Simulation summary

Sc3PdAg3O8 (C2/m), neutral Ag vacancy (site 2 of 2), 30-atom cell
functional: DFT (PBEsol)
remark: doubtful
M_tot per cell: 0.108 μ_B
maximum local spin moment: 0.024 μ_B

MgIn8, (001) thin film, about 10 Å thick, with Al for the outermost In
functional: DFT (PBEsol)
E_vac − EF: 4.11 eV

Ce5Fe2B6 (R-3m, #166), V_Ce^{0} (14-fold site), 52-atom cell, from the pure elements
functional: MACE-MPA-0 (machine-learned potential)
remark: doubtful: it relaxed to a cell whose proportions differ from the given one's by over 8%
ΔEf: 0.84 eV

CoPd5 (Cmmm, #65), (100) surface plane, 3.8 Å film
functional: DFT (PBEsol)
surface energy γ: 1.94 J/m^2

Pb4SnSe5 (C2/m, #12)
functional: r2SCAN meta-GGA
E_f: -0.63 eV atom⁻¹

Mo2P (I4/mcm, #140)
functional: r2SCAN meta-GGA
near-Fermi-level density of states (DOS, window half-width ≈ 0.4 eV): 0.693 states/eV per atom

CaPdAlSi2 (I-4m2), neutral Pd vacancy, 45-atom cell, from the pure elements
functional: r2SCAN+SOC
remark: doubtful: it includes the strain energy of another functional's geometry
ΔEf: 2.34 eV

MgLa2CoC (P4/mmm)
functional: rev-vdW-DF2
near-Fermi-level density of states (DOS, window half-width ≈ 0.4 eV): 0.708 states/eV per atom

Zr2CoS4 (Cm, #8), (010) surface plane, 8.9 Å film
functional: r2SCAN meta-GGA
maximum local spin moment: 1.886 μ_B

Ba2Zn3In4Sn (P-4m2, #115)
functional: HISS
near-Fermi-level density of states (DOS, window half-width ≈ 0.4 eV): 0.309 states/eV per atom

InRhF6 (C2/m, #12)
functional: PET-MAD-S 1.6+D3(BJ) (machine-learned potential)
remark: without LO-TO splitting
highest optical phonon frequency at Γ: 624 cm^-1

CaPt2AlSi (P4/nmm, #129), C_i^{0}, 30-atom cell
functional: DFT (PBEsol)
near-Fermi-level density of states (DOS, window half-width ≈ 0.4 eV): 0.405 states/eV per atom

HfPdZn2 (F-43m, #216)
functional: LAK
near-Fermi-level density of states (DOS, window half-width ≈ 0.4 eV): 0.360 states/eV per atom

W2SiGe3 (Amm2, #38)
functional: PET-OMAD-S (machine-learned potential)
remark: doubtful: the cell and its end members may not have kept one structure
mixing energy relative to WSi2 and WGe2 in the Cmcm structure: 25.00 meV atom⁻¹

Te (Pm-3m, #221), (001) surface plane, 9.5 Å film
functional: MVS
near-Fermi-level density of states (DOS, window half-width ≈ 0.2 eV): 0.500 states/eV per atom

Sr2ScBiO6 (R-3, #148), Lu_Sr, 1 in 8
functional: HSE06 hybrid DFT
theoretical HOMO-LUMO energy gap ΔEHL: 0.000 eV